crystal; case; theory; remark; std dev of initial-state ΔBE(In 1s) over atomic sites [eV]; lowest initial-state In 1s BE shift relative to the site average [eV]; max. initial-state In 1s BE shift (vs. the mean of these In atoms) [eV]
amorphous In2O3; 72 In atoms, defect-free, quenched sample 5; DFT-r2SCAN; "not checked against measurements; a learned potential made the glass"; 0.24; -0.52; 0.56